formula & symmetry & case & method & remark & defect formation energy [eV] \\
\hline
GeSi$_4$C$_4$Sn & Cm, #8 & neutral carbon monovacancy (4-fold site), vs. pure elements, 30 atoms/cell & PBEsol & doubtful: the cell isn't fully relaxed & 3.21 \\
K2LiSb & Cmcm & neutral K vacancy, 32-atom cell, from the pure elements & PET-OMat-S (machine-learned potential) & - & 1.12 \\